Q: What does HSE06 give for Y2W2O7 (C2/m)?
A: The electronic contribution to the dielectric constant is 6.17, the refractive index (RI) is 2.48, the double refraction is 0.133, the reflectivity below the band gap is 0.181 and the electronic polarizability is 20.7 Å³ per formula unit.

Q: What does HSE06 give for BaBPO5 (barium borophosphate) (P3121, No. 152)?
A: The electronic contribution to the dielectric constant is 2.69, the refractive index (RI) is 1.64, the double refraction is 0.031, the reflectivity below the band gap is 0.059 and the electronic polarizability is 8.86 Å³ per formula unit.

Task: estimate the HSE06 result for AgScF5 (Immm, No. 71).
Answer: electronic contribution to the dielectric constant 2.47, refractive index (RI) 1.57, double refraction 0.151, reflectivity below the band gap 0.050 and electronic polarizability 8.41 Å³ per formula unit

Q: What does HSE06 give for luzonite-type In3GaAs4 (P-43m, No. 215)?
A: The electronic contribution to the dielectric constant is 11.7, the refractive index (RI) is 3.42, the double refraction is 0.000, the reflectivity below the band gap is 0.299 and the electronic polarizability is 39.7 Å³ per formula unit.

Q: What does HSE06 give for Bi2O2(C4O4) (C2/m, No. 12)?
A: The electronic contribution to the dielectric constant is 4.19, the refractive index (RI) is 2.05, the double refraction is 0.319, the reflectivity below the band gap is 0.118 and the electronic polarizability is 20.0 Å³ per formula unit.

Q: What does HSE06 give for weberite-type Sm3TaO7 (C2221, No. 20)?
A: The electronic contribution to the dielectric constant is 4.05, the refractive index (RI) is 2.01, the double refraction is 0.036, the reflectivity below the band gap is 0.113 and the electronic polarizability is 18.7 Å³ per formula unit.

Task: estimate the HSE06 result for Ca4LuO(BO3)3 (LuCOB) (Cm, No. 8).
Answer: electronic contribution to the dielectric constant 2.91, refractive index (RI) 1.71, double refraction 0.039, reflectivity below the band gap 0.068 and electronic polarizability 20.4 Å³ per formula unit

Q: What does HSE06 give for BiGaAl2Se6 (C2/c)?
A: The electronic contribution to the dielectric constant is 6.19, the refractive index (RI) is 2.49, the double refraction is 0.480, the reflectivity below the band gap is 0.182 and the electronic polarizability is 42.8 Å³ per formula unit.

Q: What does HSE06 give for Ca3Al2As4 (C2/c)?
A: The electronic contribution to the dielectric constant is 8.23, the refractive index (RI) is 2.87, the double refraction is 0.140, the reflectivity below the band gap is 0.233 and the electronic polarizability is 36.7 Å³ per formula unit.

Q: What does HSE06 give for CaAg2F12 (P-4m2, No. 115)?
A: The electronic contribution to the dielectric constant is 2.85, the refractive index (RI) is 1.69, the double refraction is 0.040, the reflectivity below the band gap is 0.066 and the electronic polarizability is 20.5 Å³ per formula unit.

Q: What does HSE06 give for CaIrSiO6 (P-31c, No. 163)?
A: The electronic contribution to the dielectric constant is 5.33, the refractive index (RI) is 2.31, the double refraction is 0.590, the reflectivity below the band gap is 0.156 and the electronic polarizability is 14.9 Å³ per formula unit.

Task: estimate the HSE06 result for GeSiON2 (Cm).
Answer: electronic contribution to the dielectric constant 3.40, refractive index (RI) 1.85, double refraction 0.106, reflectivity below the band gap 0.088 and electronic polarizability 6.76 Å³ per formula unit

Task: estimate the HSE06 result for MgCdS2 (R3m, No. 160).
Answer: electronic contribution to the dielectric constant 4.40, refractive index (RI) 2.10, double refraction 0.007, reflectivity below the band gap 0.126 and electronic polarizability 12.2 Å³ per formula unit

Q: What does HSE06 give for InSbTe3 (R3m, No. 160)?
A: The electronic contribution to the dielectric constant is 21.6, the refractive index (RI) is 4.64, the double refraction is 0.731, the reflectivity below the band gap is 0.417 and the electronic polarizability is 33.5 Å³ per formula unit.

Task: estimate the HSE06 result for GeSb4S7 (P-3m1).
Answer: electronic contribution to the dielectric constant 15.8, refractive index (RI) 3.97, double refraction 1.232, reflectivity below the band gap 0.357 and electronic polarizability 56.1 Å³ per formula unit

Task: estimate the HSE06 result for SnV3O9 (Cc, No. 9).
Answer: electronic contribution to the dielectric constant 3.91, refractive index (RI) 1.98, double refraction 0.082, reflectivity below the band gap 0.108 and electronic polarizability 24.7 Å³ per formula unit